DFT results

Task: estimate the HSE06 on r²SCAN geometries result for a Ga atom (bonded to 4 O at 1.84 to 1.90 Å) in amorphous InGaZnO4 (a-InGaZnO4) (quenched sample no. 4, free of defects) (remark: such values missed their lab check; a learned potential made the glass).
Answer: C_Q (e²qQ/h) of ⁷¹Ga -20.1 MHz